formula	space group	case	measured	theory	computed energy band gap [eV]
ferroelectric LiNbO3	R3c	+2.4% biaxial strain in the (11-20) plane	unstrained LiNbO3 (R3c): band gap 4.0 eV (approximate value)	GGA-PBE	3.5